Within DFT-r2SCAN, Si diffusion along the coincidence interface of Ir(111) with Si-terminated 3C-SiC(111) (matched at 4:3 surface cells, rotated by 30°, SiC strained by 1.9% and 1.9%) (remark: this method missed its lab check; an idealized interface) is found to have an energy of substitutional Si relative to the lowest-energy Si configuration there of 0.00 eV, an energy of the Si_Ir–V_Ir pair relative to the most stable Si state there of 1.18 eV and a ΔE$_{int}$ for Si (interstitial or interstitialcy, relative to the most stable Si state there) of 2.62 eV. Within DFT-PBEsol, Si atom migration along the coincidence-matched Ir(111)/TiN(111) heterointerface with Ti-terminated TiN (domain-matched at 16:13 surface unit cells, 13.9° twist, TiN carrying strains of 0.8% and 0.8%) (remark: the same calculation in r2SCAN missed its lab check; an idealized interface) is found to have an energy of substitutional Si relative to the lowest-energy Si configuration there of 0.00 eV. Within DFT-PBEsol, Si diffusion in fcc Al along the Σ3 (111) symmetric tilt grain boundary with tilt axis [1-10] (remark: the same calculation in r2SCAN missed its lab check) is found to have an energy of substitutional Si relative to the lowest-energy Si configuration there of 0.00 eV, an energy of the Si_Al–V_Al pair relative to the most stable Si state there of 0.66 eV and a ΔE$_{int}$ for Si (interstitial or interstitialcy, relative to the most stable Si state there) of 1.98 eV.